Q: What does r2SCAN+rVV10 give for a surface N atom (bonded to 3 H and Hf; 1.0 Å above the adsorbate-free surface's top heavy atom) beside reacted H2O (split into OH (on Hf) and H (on N)) on aminated monoclinic HfO2(001), with 3.8 bridging NH2 and 3.8 bridging OH per nm² (coverage 0.95 per nm²) (remark: the surface is metastable, as it has a lower form; other products may be lower)?
A: The shortest bond length N-H is 1.01 Å, the longest bond length N-H is 1.02 Å and the bond length N-Hf is 2.40 Å.

Task: estimate the hybrid DFT (HSE06) result for O_i near the Al$_{2}$O$_{3}$/4H-SiC(0001) interface (5.0 Å into the 4H-SiC from interface 2, the C face, (000-1), of 4H-SiC against Al2O3, bonded to 1 C + 2 Si at charge +2, bonded to 3 Si at charge -2, Fermi level at the VBM of 4H-SiC, against O2 molecules) (remark: one site in one model; involves a charge that breaks a bond of the interface's own; not checked against measurements).
Answer: formation energy (charge -1) 3.22 eV

Q: What does LAK with a full core hole on r2SCAN geometries give for the mean spectrum of 8 random O atoms in a-InGaZnO$_{4}$ at a low density of 4.75 g/cm³ (quenched, defect-free, sample ID 5, 1 eV broadening applied, energy calibrant: measured ZnO peak) (remark: not checked against measurements; a learned potential made the glass)?
A: The peak cross-section of the O K-edge absorption (the only peak) is 1.08 Mb.

Task: estimate the optB88-vdW//rev-vdW-DF2 result for CH3CCCCH2 adsorbed on Al/Rh-terminated RhAl(110) precovered with 4.9 AlCl per nm² (1.01 nm² cell) (remark: the same calculation in rev-vdW-DF2 missed its lab check on clean surfaces; an adsorbed state may be short-lived).
Answer: formation energy (against CH4(g) and H2(g)) 6.78 eV and change in adsorption energy from the clean surface (positive if weaker) 0.92 eV